According to r²SCAN+rVV10 and r²SCAN, monoclinic PdP₂S₆ (C2, monoclinic) (remark: signs depend on the cell's orientation) has a piezoelectric stress coefficient (e34) of -0.01 C/m² and a piezoelectric stress coefficient (e36) of 0.01 C/m².
According to r2SCAN, Ca12Al14O33 (I-4) has a powder d of 0.11 pm/V, a largest d with pump and harmonic polarised alike of 0.15 pm/V and a Miller ratio of 0.023 pm/V.
According to r²SCAN and r²SCAN+rVV10, TiP2S6 (R3) (remark: signs depend on the cell's orientation) has an ions' part of the Pockels coefficient (r22) of -3.50 pm/V, an ions' part of the Pockels coefficient (r41) of 0.69 pm/V, an ions' part of the Pockels coefficient (r13) of 0.05 pm/V, an ions' part of the Pockels coefficient (r33) of 0.09 pm/V, an ions' part of the Pockels coefficient (r11) of -0.05 pm/V and an ions' part of the Pockels coefficient (r51) of -0.09 pm/V.
At the HSE06+SOC level, negative charge carriers (e⁻) in rhombohedral Ti₃ZrBa₄O₁₂ (R-3m, rhombohedral) shows a highest power factor over relaxation time (with a coefficient of at least 100 microvolt per K, 300 K) of 3.3 ×10¹⁰ W/(m K² s) and a highest power factor over relaxation time (with a coefficient of at least 100 microvolt per K, 600 K) of 11 ×10¹⁰ W/(m K² s).
According to r2SCAN, monoclinic Nb₅TiC₄ (C2/m, monoclinic) has a resistivity rise at 300 K of 0.43 % per K, a resistivity at 77 K of 4.4 μΩ cm, a resistivity of 8nm wire along best of three axes at 300 K of 43 μΩ cm, a current weighted mean free path at 300 K of 5.8 nm, a Drude lifetime at 300 K of 13 fs and an electronic thermal conductivity by Wiedemann Franz at 300 K of 18 W/(m K).
At the r2SCAN level, orthorhombic GaBaF₅ (P2₁2₁2₁, orthorhombic) shows a theoretical least direct gap of 7.11 eV.
According to r²SCAN+U and HSE06, triclinic Ti₄Cr₂O₁₁ (P-1, triclinic) has a strongest infrared line of 220 cm-1, a strongest infrared line's intensity of 4758 km/mol, a total infrared intensity of 29274 km/mol and a highest polar longitudinal frequency of 827 cm-1.
According to r2SCAN, monoclinic CuBaSi₂P₃ (P2₁/m, monoclinic) (calculated at 300 K) has a lattice thermal conductivity within one 100 nm grain (a) of 1.4 W/(m K), a lattice thermal conductivity within one 100 nm grain (b) of 1.7 W/(m K) and a lattice thermal conductivity within one 100 nm grain (c) of 0.92 W/(m K).
At the r²SCAN+SOC level, trigonal Mo₂WSe₂S₄ (P3m1, trigonal) (remark: The undoped crystal's own electrons and holes change the coefficient by 10 μV/K or more up to 10¹⁹ per cm³ at 900 K, and the second set's often at heavier doping and lower temperature too. Those values hang on the gap, and on giving electrons and holes the same relaxation time. r2SCAN usually makes a gap too narrow. HSE06 gives these bands a gap of 1.08 eV) shows a undoped conductivity over relaxation time (a, 600 K) of 0.0042 ×10¹⁸ per Ω m s and a undoped conductivity over relaxation time (a, 900 K) of 0.090 ×10¹⁸ per Ω m s.
At the r²SCAN+SOC level, negative charge carriers (e⁻) in WZ AlAs shows a Seebeck coefficient at 900 K (doping 1e+18 per cm³) of -728 μV/K, a Seebeck coefficient at 900 K (doping 1e+19 per cm³) of -530 μV/K, a Seebeck coefficient at 900 K (doping 1e+20 per cm³) of -333 μV/K and a Seebeck coefficient at 900 K (doping 1e+21 per cm³) of -148 μV/K.
According to HSE06+SOC, cubic BiLa (Fm-3m, cubic) has a undoped carriers of each sign (300 K) of 3.6e+20 per cm³, a undoped carriers of each sign (600 K) of 3.7e+20 per cm³ and a undoped carriers of each sign (900 K) of 4e+20 per cm³.
According to HSE06+SOC, p-type transport in tetragonal SrHCl (P4/nmm, tetragonal) (remark: The holes are so heavy that they may hop rather than move in bands, which the calculation assumes) has a highest power factor over relaxation time (300 K) of 12 ×10¹⁰ W/(m K² s), a highest power factor over relaxation time (600 K) of 20 ×10¹⁰ W/(m K² s) and a highest power factor over relaxation time (900 K) of 25 ×10¹⁰ W/(m K² s).
According to r²SCAN+U, HfVSi2O7 (C2) (at 600 K) has a median free path (heat carriers) of 26 nm, a median speed (heat carriers) of 3.4 km/s and a median lifetime (heat carriers) of 6.2 ps.
At the HSE06 level, double perovskite TaCrCa₂O₆ shows an electronic permittivity of 4.39, a refractive index of 2.09, a birefringence of 0.012, a reflectance below the gap of 0.125 and an electronic polarisability of 14.5 Å³ per formula unit.
At the r2SCAN level, hexagonal RuHfP (P-62m, hexagonal) shows a percent change of axes for 1 percent of volume (a) of 0.33 and a percent change of axes for 1 percent of volume (c) of 0.34.
At the HSE06+SOC level, orthorhombic MgSrSi (Pnma, orthorhombic) shows a undoped conductivity over relaxation time (300 K) of 0.0019 ×10¹⁸ per Ω m s, a undoped conductivity over relaxation time (600 K) of 0.17 ×10¹⁸ per Ω m s and a undoped conductivity over relaxation time (900 K) of 1.0 ×10¹⁸ per Ω m s.
At the r²SCAN+U level, monoclinic FeSr₂F₆ (P2₁/c, monoclinic) shows a rms displacement along one axis at 0 K (Sr) of 0.043 Å, a rms displacement along one axis at 0 K (Fe) of 0.045 Å and a rms displacement along one axis at 0 K (F) of 0.066 Å.
According to r²SCAN+rVV10, monoclinic TaS₃ (C2/m, monoclinic) (calculated at 300 K) has a median free path (heat carriers) of 50 nm, a median speed (heat carriers) of 2.2 km/s and a median lifetime (heat carriers) of 19 ps.
According to r²SCAN+rVV10 and r²SCAN, tetragonal Al₂TeSe₂ (I4₁md, tetragonal) has a largest shear thickness coupling k2 of 0.5 %, a largest clamped film e31f of 0.12 C/m² and a largest harvesting figure of 0.25 GPa.
According to PBEsol+SOC, tetragonal In₃BiTe₂ (I4/mmm, tetragonal) has a resistivity at 300 K (a) of 22 μΩ cm and a resistivity at 300 K (c) of 36 μΩ cm.
According to r2SCAN, monoclinic Ta₂Ti₃C₄ (C2/m, monoclinic) has a rms displacement at 298 K (Ti, a) of 0.051 Å, a rms displacement at 298 K (Ti, b) of 0.052 Å, a rms displacement at 298 K (Ti, c) of 0.051 Å, a rms displacement at 298 K (Ta, a) of 0.050 Å, a rms displacement at 298 K (Ta, b) of 0.048 Å and a rms displacement at 298 K (Ta, c) of 0.049 Å.
At the r2SCAN level, NaN3 (R-3m) (remark: has imaginary modes) shows a most imaginary phonon frequency of -38 cm-1, a highest phonon frequency of 2274 cm-1 and a highest longitudinal phonon frequency at gamma of 2274 cm-1.
According to HSE06, electrons in LiDyGe (P-62m) has a Seebeck coefficient at 900 K (doping 1e+18 per cm³) of -28 μV/K, a Seebeck coefficient at 900 K (doping 1e+19 per cm³) of -31 μV/K, a Seebeck coefficient at 900 K (doping 1e+20 per cm³) of -54 μV/K and a Seebeck coefficient at 900 K (doping 1e+21 per cm³) of -36 μV/K.
According to r²SCAN and r²SCAN+rVV10, orthorhombic Zn₂CdMg₂Se₅ (Imm2, orthorhombic) (remark: signs depend on the cell's orientation) has an electrons' part of the Pockels coefficient (r13) of 1.86 pm/V, an electrons' part of the Pockels coefficient (r51) of 1.88 pm/V, an electrons' part of the Pockels coefficient (r23) of -1.73 pm/V, an electrons' part of the Pockels coefficient (r42) of -1.72 pm/V and an electrons' part of the Pockels coefficient (r33) of 0.02 pm/V.